DFT results

formula	method	remark	Young's modulus E [GPa]	mean coordination	bond length (mean) [Å]	energy of formation from the elements [eV/atom]	P [GPa]
Si0.299C0.377N0.325:H glass (23 at.% H, 2.001 g/cm3)	r2SCAN+rVV10	a learned potential made the glass	104	3.31	1.705	-0.265	-2.2